Formula, System, Functional, Remark, Ta 4f7/2 binding energy shift relative to the substrate peak [eV]
"bare θ-TaN(0001), ending in Ta", "surface Ta atom (bonded to H and 3 N; level with the adsorbate-free surface's top heavy atom; one of 3 alike) beside reacted iPrOH (split into C3H7O (on Ta) and H (on Ta)), coverage 1.12 per nm²", RPBE ΔSCF on r2SCAN+rVV10 geometries, "its lab check passed, but had no case like this; the surface is metastable, as it has a lower form; other products may be lower", -0.72